First-principles data

Compound; Space group; Theory; Result
rhombohedral Ca2AuN; R-3m; r²SCAN; "mean Bader charge (Ca) 1.41 e; mean Bader charge (Au) -0.85 e; mean Bader charge (N) -1.97 e"
monoclinic BaCoTeO6; C2; r2SCAN+U; "shear modulus 45.7 GPa; Young's modulus 120 GPa; Poisson ratio 0.31; density 5.38 g/cm³; hydrostatic bulk modulus 99.4 GPa; universal anisotropy index 1.2"
hexagonal Sc3RhGa5; P-62m; r²SCAN; resistivity times mean free path along worst axis 24.0 ×10⁻¹⁶ Ω m²
Tl2RuBr2Cl4; C2/m; HSE; calculated band gap 1.26 eV
orthorhombic Ba2AgGa3; Fmmm; r²SCAN; "interband ε2 (0.5 eV) 30; interband ε2 (0.75 eV) 31; interband ε2 (1 eV) 32; interband ε2 (1.25 eV) 26; interband ε2 (1.5 eV) 17; interband ε2 (2 eV) 8.2"
orthorhombic Pd3Au2Sn8; Cmmm; r²SCAN; "mean Bader charge (Pd) -0.63 e; mean Bader charge (Au) -0.85 e; mean Bader charge (Sn) 0.45 e"
orthorhombic BaAg2SnS4; I222; r²SCAN; energy of formation -0.93 eV per atom
tetragonal FrK2VO4; I-42m; HSE; calculated band gap 5.25 eV